DFT results

amorphous InGaZnO4 of low density (5.53 g/cm³), Zn atom (neighbours O at 1.93, 1.94, 1.94 and 2.05 Å; nearest metal Zn at 3.06 Å), defect-free, quenched sample 5 by HSE06 ΔSCF on r2SCAN geometries (remark: not checked against measurements; a learned potential made the glass) -> zinc 2p core-level binding energy minus its mean value in the film without defects -0.25 eV